AlCaPdSi2 (I-4m2, no. 119), +3.6% biaxial strain in the (100) plane / optB88-vdW / computed band gap: 0.0 eV